DFT results

Calculations on a slab cut parallel to the (010) plane of SrYAuSe3 (about 8 Å thick (on the ordered crystal's own axes)) with HISS+SOC yield a calculated band-gap energy of 2.96 eV.
With HISS, we obtain for dittmarite-type KH2NiPO5 a calculated band-gap energy of 6.45 eV.